Computed values

Q: What does a collision-limit estimate on r2SCAN-D4//PBE0-D3(BJ) give for the gas-phase reaction [Sc(tBu)3]2 → 2 Sc(tBu)3 (remark: not checked against measurements; the functionals disagree widely; a species has a lower, rearranged form)?
A: The upper limit of log10 k∞ (k∞ in s⁻¹) at 200 °C is 12.9.

Q: What does HSE06 give for interstitial As in β-Ga2O3 (space group C2/m) (with the pure elements as reservoirs) (remark: a lower state may be missing; an unsure finite-size correction; not checked against measurements)?
A: The energy of formation for net charge +5 with the electron chemical potential at the VBM is -7.22 eV.

Task: estimate the RPBE//rev-vdW-DF2 result for the splitting of CH3* into CH2* and H* on the (110) face of molybdenum already carrying 5.3 CH3 per square nanometer (A = 1.12 nm²) (remark: not checked against measurements; the layer rearranges into a higher form than its reference, and a lower one may exist).
Answer: surface reaction energy ΔE, each adsorbate in its own cell -0.42 eV

Task: estimate the HSE06 (partly with r2SCAN force constants) + T-matrix and Boltzmann transport result for the N vacancy in β-Si3N4 (N site at Wyckoff 2c (3-fold axis), q = +1, without phonon–carrier scattering, defect density 1e20 cm⁻³, orientational average) (remark: the same calculation in r2SCAN missed its lab check on dopants that give free carriers; the defect's scattering is probably a little low; this method makes the pure crystal's conductivity far too high; a lower structure may have been missed; this charge state may not be the stable one).
Answer: phonon thermal conductivity k_ph at 300 K for a Casimir length of 20 nm 18.9 W/m-K, phonon thermal conductivity k_ph at 300 K for a Casimir length of 100 nm 38.1 W/m-K and phonon thermal conductivity k_ph at 300 K for a Casimir length of 1000 nm 68.0 W/m-K

Task: estimate the r²SCAN result for an O atom (bonded to 4 In; to 3 In without the defect; 2.60 Å from the defect) at interstitial H (charge -1; as H on metal; nearest metals In at 1.8 Å, In at 1.9 Å, In at 2.6 Å, Zn at 3.2 Å and In at 3.6 Å) in a-InGaZnO4 model prepared by cooling at 270 K/ps (remark: such values missed their lab check; a learned potential made the glass; usually not the lowest form at this charge).
Answer: NQCC C_Q for ¹⁷O 1.57 MHz and EFG tensor asymmetry 0.52

Task: estimate the transition-state theory on rev-vdW-DF2//r2SCAN+rVV10 result for (cyclopentadienyl)tris(dimethylamido)hafnium adsorbed on bare (0001) face of cobalt (lateral cell area 0.84 nm², under 10 Pa of gas) (remark: this method missed its lab check on desorption; crowded by its periodic images).
Answer: log10 of the equilibrium site occupancy (fraction of sites) by the intact molecule at 250 °C, neglecting reactions -4.4

Task: estimate the scalar-relativistic ωB97M-V result for an isolated neutral Na–Sc atom pair (lowest electronic state found, classical scattering, repulsive part of the potential, vs. center-of-mass energy) (remark: not checked against measurements).
Answer: MTCS at 100 eV 2.92 Å², MTCS at 300 eV 1.49 Å², MTCS at 1000 eV 0.690 Å² and MTCS at 3000 eV 0.292 Å²

Task: estimate the r²SCAN result for Cl_i migration in NiSi (space group Pnma) (at rest Cl takes a site of Si and pushes that atom out, at the highest saddle for diffusion along [100], Cl next to 2 Ni and 2 Si, host Si displaced off the lattice sites).
Answer: d_min(Cl-Ni) 2.03 angstrom, d_min(Cl-Si) 2.12 angstrom, distance from Cl to the nearest ideal Si lattice site (vacant) 1.29 angstrom and Cl jump distance 2.27 angstrom

Q: What does r2SCAN ΔSCF on r2SCAN+rVV10 geometries give for a surface N atom (bonded to 2 H, and to Si of the adsorbate; donating an H bond to N; 2.8 Å above the adsorbate-free surface's top heavy atom) beside reacted Si2Cl6 (split into Cl5H2NSi2 (with NH2 from the slab, with no bond to the surface) and Cl (on Al)) on AlN(0001), with NH2 on three in four of the top Al atoms and NH3 on the rest (coverage 1.00 per nm²) (remark: its lab check passed, but had no case like this; the slab has an unscreened polarization field; other products may be lower)?
A: The final-state contribution to the N 1s core-level shift relative to the substrate peak is 1.11 eV.

Task: estimate the PBEsol result for N interstitial at the coincidence-site interface between Si-terminated CoSi2(111) and Ta-terminated WC-type TaN(0001) (area per solute 0.86 nm², supercell with 7:12 surface cells, rotation angle 10.9°, in-plane strains in TaN of -2.2% and -2.2%) (remark: not checked against measurements; an idealized interface, with no sites tried inside the TaN).
Answer: segregation energy at the most stable site, relative to an interstitial site in bulk CoSi2 (negative = favourable) -2.54 eV

Task: estimate the HISS result for one added water molecule (whole or as two hydroxyls) in amorphous Ga-Zn oxide (Ga:Zn = 5:1) (at a site beside a void where it rests at charge 0 as two hydroxyls, with O bonded to Ga at 1.97 Å, Ga at 2.08 Å, Ga at 2.11 Å, and O bonded to Ga at 1.86 Å, Ga at 2.15 Å, Fermi level at the conduction band minimum, against water vapour) (remark: a learned potential made the glass; not checked against measurements, and a related check on crystals missed; without dispersion; one site in one model).
Answer: formation energy in charge state 0 -0.14 eV

Q: What does optB86b-vdW on r2SCAN geometries give for solute Cu atoms in MoSi2 (space group I4/mmm) (chemical potentials bounded by the elemental phases or spontaneous vacancy formation, competing compounds not considered) (remark: not checked against measurements; may not be converged with the cell's size; this route is in doubt)?
A: The equilibrium interstitial diffusion activation energy Q in the Mo-rich limit, measured from its lowest-energy site is 5.52 eV and the equilibrium interstitial diffusion activation energy Q in the Si-rich limit, measured from its lowest-energy site is 4.83 eV.